| Crystal | Symmetry | Case | Method | Remark | Result |
|---|---|---|---|---|---|
| W segregated at the Σ7 (21-30)[0001] symmetric tilt grain boundary in hcp Ru | - | substituting for Ru 2.3 Å from the boundary plane, one solute atom per 0.61 nm² | DFT-r2SCAN | this method missed its lab check | segregation energy from a substitutional site in bulk Ru (negative if bound) -0.25 eV |
| glassy InGaZnO4 | - | Zn atom (bonded to 5 O; 3.13 Å from the defect) at an O vacancy holding one H (charge -1; as H on metal; the missing O was bonded to 1 In and 2 Zn; nearest metals Zn at 1.9 Å, In at 2.2 Å, Zn at 2.4 Å, Ga at 3.0 Å and Zn at 3.5 Å) | DFT-r2SCAN | not checked against measurements; a learned potential made the glass; metals trap two of the electrons, and in HSE06 such forms are almost never as stable as charge +1; without the cell's charged background, about 0.2 eV higher per unit of positive charge; with the core hole its sign may differ | initial-state Zn 1s binding-energy shift (relative to its element's mean in the defect-free film) -0.11 eV; initial-state Zn 1s binding-energy shift (relative to the same atom without the defect) -0.15 eV |
| H2S on the (101) surface of α-cristobalite SiO2 carrying 4.9 NH2 groups per nm² | - | coverage 0.61 per nm², intact | RPA@PBEsol//r²SCAN+rVV10 | not checked against measurements; the surface is metastable, as it has a lower form | adsorption energy (negative if bound) -0.32 eV |
| AlNi | No. 221 | Al–vacancy pair on the Ni sublattice | DFT-PBEsol | the same calculation in r2SCAN missed its lab check on diffusion in compounds | effective formation energy (stoichiometric crystal at 300 °C) 2.72 eV |
| diamond cubic Si | Fd-3m | interstitial Y, charge +1, spin 1, about C3v symmetry, nucleus: Si with 4 Si at 2.33 to 2.50 Å and 1 Y at 2.87 Å, 2.87 Å from the atom with the most spin, mean of 3 alike | PBEsol on HSE06 geometries | the ground state is unsure; the isotropic part lacks core polarization | isotropic ²⁹Si hyperfine coupling a -1.70 MHz; axial ²⁹Si hyperfine coupling b (A∥ = a + 2b) -3.90 MHz |
| transition state of the gas-phase abstraction Ru(cymene)(chd) + H → Ru(cyclo[C(CH(CH2)(CH3))CHCHC(CH3)CHCH])(chd) + H2 | - | doublet path; chd: 1,3-cyclohexadiene, cymene: p-cymene | ωB97X-D3(BJ) | - | C-H distance (breaking bond) 1.40 Å; C-H Mayer bond order (breaking bond) 0.43; H-H distance (forming bond) 0.93 Å; H-H Mayer bond order (forming bond) 0.55 |
| lone Hf atom on a free-standing graphene membrane with a divacancy, 4 of its perimeter carbon atoms being replaced by N | - | at the transition state for passing through | r²SCAN+rVV10 | - | distance from the sheet's mid-plane 0.19 Å; Bader charge of Hf 2.00 e; shortest Hf-N distance 2.00 Å; shortest Hf-C distance 2.49 Å; deformation energy of the sheet 1.46 eV |
| sinoite (Si2ON2) | - | silicon-site bismuth | DD-RSH-CAM | a further charge may be stable; this method missed its lab check | highest stable charge 1 e |